Q: What does LAK on r²SCAN geometries give for a Zn atom (bonded to 4 O; 3.76 Å from the defect) at an O vacancy holding two H (charge +2; as one H on metal and a hydroxyl; the missing O was bonded to 3 In and 1 Ga; nearest metals In at 2.1 Å, In at 2.2 Å, Ga at 2.3 Å, In at 2.4 Å and Ga at 3.4 Å) in amorphous InGaZnO4 (remark: such values missed their lab check; a learned potential made the glass)?
A: The ⁶⁷Zn quadrupolar coupling constant C_Q is 23.2 MHz.